{"compound": "anhydrous magnesium sulfate (110) surface", "space_group": "I41/amd, no. 141", "system": "d_slab = 4.7 Å", "method": "HISS", "calculated band gap [eV]": 7.9}
{"compound": "alpha-trizinc divanadate", "system": "In substitutional on Zn (In_{Zn}) (site 1 of 2), 1 in every 6 substituted", "method": "DFT (r2SCAN)", "net spin moment of the cell [μB]": 1, "largest spin moment on one atom [μB]": 0.382}
{"compound": "ordered IrIn0.5Ga0.5 (110) surface", "space_group": "P4/mmm, no. 123", "system": "d_slab = 6.3 Å", "method": "hybrid DFT (HSE06)", "remark": "doubtful: it includes the strain energy of another functional's geometry", "surface energy [J/m²]": 1.8}
{"compound": "Ti2VPd", "space_group": "Ama2, no. 40", "method": "DFT (r2SCAN)", "volume [Å³ per atom]": 15}
{"compound": "Zr6NiCl15", "space_group": "Im-3m", "system": "Te substituting for Cl (site 1 of 2), 1 in 30", "method": "BEEF-vdW", "substitution energy [eV]": 2.0}
{"compound": "PuOI", "space_group": "P4/nmm", "method": "rev-vdW-DF2", "formation energy [eV per atom]": -2.7}
{"compound": "NiTa2S6", "system": "neutral Ta monovacancy (V_{Ta}) in a sheet, periodic cell with 27 atoms", "method": "hybrid DFT (HSE06)", "remark": "doubtful", "work function [eV]": 5.1}
{"compound": "ZrCo2Al", "space_group": "Fm-3m, no. 225", "system": "Ge substitutional on Al (Ge_{Al}), 1 in every 8 substituted", "method": "r2SCAN+rVV10", "substitution energy [eV]": 0.1}
{"compound": "Mg2Pd3Sn2", "space_group": "R3m", "system": "(11-20) surface, 4.5 Å film", "method": "DFT (PBEsol)", "density of states within about 0.2 eV of the Fermi level [states/eV per atom]": 0.502}
{"compound": "WPt2", "space_group": "Immm", "system": "Al substituting for Pt, 1 in 18", "method": "DFT (PBEsol)", "density of states within about 0.4 eV of the Fermi level [states/eV per atom]": 0.535}
{"compound": "BaCaZnAs2 (110) surface", "space_group": "Cmc21, no. 36", "system": "d_slab = 12.5 Å", "method": "DFT (r2SCAN)", "remark": "doubtful: it includes the strain energy of another functional's geometry", "surface energy [J/m²]": 0.9}
{"compound": "InGa7TeSe7", "space_group": "P3m1, no. 156", "system": "Cl substitutional on Se (Cl_{Se}) (site 3 of 7), 1 in every 21 substituted", "method": "N12", "remark": "doubtful", "net spin moment of the cell [μB]": 0.217, "largest spin moment on one atom [μB]": 0.016}